First-principles data

1. MgSc2GeO6 (P21/c), (010) surface, 10.6 Å film: HSE06 hybrid DFT electron affinity (EA) 2.79 eV